copper(I) tetracyanoborate (space group P-43m), Se substituting for N (Se_N), 25% Se-doped | r2SCAN meta-GGA (remark: doubtful: the cells may differ in a second way, such as a distortion that only some of them made, so their differences needn't come from the stated change) | average distance from the impurity site to its closest neighbour 1.684 Å | ΔV_atom/V_atom 20.48 %
Fe9PtPd2 (space group P-3m1), (0001) slab, film thickness 6.4 Å | PBEsol+SOC | density of states within about 0.2 eV of the Fermi energy 1.302 states/eV per atom | maximum spin magnetic moment on a single atom 2.801 μB | largest magnitude of the atomic orbital moment μL 0.085 μB
LaCoSi3 (space group I4mm) | HSE06 hybrid DFT | density of states within about 0.2 eV of the Fermi energy 0.280 states/eV per atom
Sc3Zn2Ga (space group P-3m1), neutral N interstitial, 36-atom cell, from the pure elements | HSE06 hybrid DFT (remark: doubtful: it includes the strain energy of another functional's geometry) | formation energy E_f -1.7 eV
Ta3Ru (space group P4/mmm), Ag substituting for Ru, 1 in 8 | MACE-MPA-0 (machine-learned potential) | substitution energy E_sub 2.4 eV
LaZnPO (space group P4/nmm) | HSE06 hybrid DFT | ΔHf -2.0 eV/atom
La2MnGaO6 (space group R-3) | r2SCAN meta-GGA (remark: doubtful: the cell and its end members may not have kept one structure) | enthalpy of mixing ΔH_mix from the R-3c end members LaGaO3 and LaMnO3 38.80 meV atom⁻¹
PdIn (space group C2/m), (100) slab, film thickness 17.7 Å | DFT (PBEsol) | density of states within about 0.2 eV of the Fermi energy 0.451 states/eV per atom
Y4Rh3Au (space group P4/mmm) | r2SCAN meta-GGA | lattice parameter along the a axis 3.427 Å | c 14.12 Å
SrPdAl3, thin film exposing the (100) face, t ≈ 13 Å, outermost Al atoms replaced with Ga | HSE06 hybrid DFT | calculated band gap 0.0 eV
RuPt5 (space group P4/mmm) | DFT (PBEsol) | atomic volume 15 Å³ per atom
MgAg8Sn2 (space group C2/m), (001) slab, film thickness 12.7 Å | HSE06 hybrid DFT | work function φ 4.2 eV
Au3TaSe2S2 (space group Cmm2) | r2SCAN meta-GGA | hole eff. mass (directional harmonic avg.) 0.471 mₑ | Voigt–Reuss–Hill shear modulus 17.57 GPa | isotropic Young's modulus in the Voigt–Reuss–Hill (VRH) scheme 45.18 GPa | enthalpy of mixing ΔH_mix from the P-43m end members Au3TaSe4 and Au3TaS4 -4.800 meV atom⁻¹ | ν_VRH 0.285 | polycrystalline longitudinal elastic wave velocity vl 2.767 km s⁻¹
CaCu4In (space group F-43m), Sr substituting for Ca (Sr_Ca), sublattice concentration 1/4 | r2SCAN meta-GGA | lattice parameter along the a axis 7.229 Å | average bond length at the dopant site (16 nearest neighbors) 3.076 Å | ΔV_atom/V_atom 1.757 %
AgBS2 (space group P2_1) | DFT (PBEsol) | closest atom–atom distance 1.790 Å
CaZnSn (space group F-43m), Ga substituting for Sn, 1 in 8 | HSE06 hybrid DFT | density of states within about 0.4 eV of the Fermi energy 0.141 states/eV per atom
Mg2AgAlS4 (space group I-42m), (100) slab, film thickness 14.2 Å | HSE12s | calculated band gap 2.5 eV
Sc2PTe2 (space group R-3m) | rVV10 | wavenumber of the lowest-lying optical phonon at the Brillouin zone centre (negative if imaginary) 58.92 cm⁻¹
ordered Hg0.5Zn0.5Te (space group Pmn2_1) | r2SCAN meta-GGA | atomic volume 32 Å³ per atom
Hf2Ta3NbC6 (space group P-1), neutral C interstitial, 24-atom cell | HSE06 hybrid DFT | density of states within about 0.4 eV of the Fermi energy 0.236 states/eV per atom
Ga2S2Te (space group I4_1md), Bi substituting for Te (Bi_Te), sublattice concentration 1/8 | r²SCAN+D3(BJ) | net spin magnetic moment per cell 1 μB | maximum spin magnetic moment on a single atom 0.360 μB
Cu2CdSnTe4 (space group I-42m), S substituting for Te (S_Te), 25% S-doped | r2SCAN meta-GGA | calculated largest spacing between adjacent energy levels near the Fermi level 0.385 eV | calculated occupied-unoccupied gap 0.184 eV
CaAg5F8 (space group I-4), Au substituting for Ag (Au_Ag) (4-fold site), sublattice concentration 1/10 | WC (remark: doubtful: it includes the strain energy of another functional's geometry) | substitution energy E_sub 1.2 eV
Pt4NaNi11 (space group P4/mmm), intermediate pair configuration | SevenNet-l3i5 (machine-learned potential) | defect–defect interaction energy (negative if attractive) -0.050 eV